## Ca2Ir2In in Immm
DFT (PBEsol) results
formation enthalpy: -0.42 eV/atom